DFT results

LDA on r²SCAN+rVV10 geometries predicts that an orthorhombic (Pca2_1) Hf0.5Zr0.5O2(001) ferroelectric capacitor with W(110) electrodes at zero bias (8 cation planes thick, ordered alloy, bcc W strained to fit the film, abrupt single-domain model, polarization counted from cubic fluorite, with Zr in place of all the outermost cations at its top interface, polarized toward the top interface) (remark: not checked against measurements) has an electric field across the film thickness (negative when opposing the polarisation) of 2.8 MV/cm.